Computed values

Within r²SCAN+rVV10, orthorhombic CuN₄S₄Cl₂ in Pnma is found to have a mean spins with what they induce (Cu) of 1 μB.

Within r²SCAN+U, rhombohedral In₂CrVO₆ in R3 is found to have a mean spins with what they induce (Cr) of 3 μB and a mean spins with what they induce (V) of 2 μB.

Within r²SCAN+rVV10, OsBr2Cl2 in Cmmm is found to have a mean spins with what they induce (Os) of 2 μB.

Within r2SCAN meta-GGA, orthorhombic Ba₂MnTeSe₂ in Pnma is found to have a mean spins with what they induce (Mn) of 4.92 μB.

Within r²SCAN+U+rVV10, triclinic WBr₃Cl in P-1 is found to have a mean spins with what they induce (W) of 2 μB.

Sr3CaRhO6 in R-3c was studied in r2SCAN meta-GGA, where its mean spins with what they induce (Rh) equals 1 μB.

Within r²SCAN+U, monoclinic NiMnP₂O₇ in C2 is found to have a mean spins with what they induce (Ni) of 2 μB and a mean spins with what they induce (Mn) of 5 μB.

trigonal SrPdRuO₆ in P312 was studied in r2SCAN meta-GGA, where its mean spins with what they induce (Ru) equals 1.98 μB.

Within r²SCAN+U, cubic LaEuCoH₆ in F-43m is found to have a mean spins with what they induce (Eu) of 7.12 μB and a mean spins with what they induce (Co) of 1.87 μB.

orthorhombic VRhGe in Pnma was studied in r2SCAN meta-GGA, where its mean spins with what they induce (V) equals 2.24 μB.

orthorhombic MgZrTi in Cmcm was studied in r2SCAN meta-GGA (remark: With all its spins parallel, the crystal lies 5.9 meV per spin above this order in r2SCAN, which is far less than in the model. So its spins don't follow the model, and none of these values can be relied on), where its mean spins with what they induce (Ti) equals 0.47 μB.

Within r²SCAN+U, triclinic Ho₅V₂O₁₂ in P-1 is found to have a mean spins with what they induce (V) of 0.50 μB.